Computed values

formula; space group; system; theory; remark; result
triclinic KNa₂YBr₅Cl; P1; -; HSE06; -; formation energy -2.0 eV/atom
Hg2SO4; P2/c; neutral S vacancy, 28-atom cell; rev-vdW-DF2; -; "calculated width of the largest electronic gap close to EF 1.151 eV; calculated HOMO-LUMO energy gap ΔEHL 0.508 eV"
TaCoTe2; P21/c; -; HSE06+D3(BJ); doubtful: the cell isn't fully relaxed; mean density of states in a window of roughly ±0.4 eV centred on EF 0.203 states/eV per atom
trigonal ZrTi₃C₂S₂; P3m1; neutral C_S (next to 6 Ti), vs. pure elements, 32 atoms/cell; LDA; doubtful: it includes the strain energy of another functional's geometry; energy of formation 4.3 eV
orthorhombic CuHgSI; Pna2₁; (100) face, film thickness 10.6 Å; r²SCAN+SOC; -; calculated electronic band gap 1.3 eV
tetragonal YScAgCu; P4mm; neutral Y_Sc, vs. pure elements, 32 atoms/cell; SG4; doubtful: it includes the strain energy of another functional's geometry; energy of formation 0.0 eV
monoclinic AuCu₄; C2/m; neutral V_Cu, 30-atom simulation cell; PBEsol; doubtful: it relaxed to a cell whose proportions differ from the given one's by over 8%; mean density of states in a window of roughly ±0.4 eV centred on EF 0.298 states/eV per atom
trigonal Mg₂Ag₃In; P3̄m1; (112̄0) face, film thickness 4.7 Å; r²SCAN+D3(BJ)-ATM; doubtful; mean density of states in a window of roughly ±0.2 eV centred on EF 0.335 states/eV per atom
monoclinic MgCd₄S₃TeSe; Pm; -; PET-OMAD-S (machine-learned potential); -; formation energy -0.7 eV/atom
FeSi-type RuSi; -; Te_Ru, on 1 of 16 sublattice sites; PBEsol; doubtful; substitutional energy 5.0 eV
MgHgZn2Se4; I-42m; Cu substituting for Zn, 1 in 8; r2SCAN; doubtful; "total spin magnetic moment of the cell 0.393 μB; largest atomic spin magnetic moment 0.145 μB"
rhombohedral Na₂TlSbI₆; R3; Ag_Na (site 1 of 2), on 1 of 8 sublattice sites; HISS; -; "calculated width of the largest electronic gap close to EF 2.662 eV; calculated HOMO-LUMO energy gap ΔEHL 2.662 eV"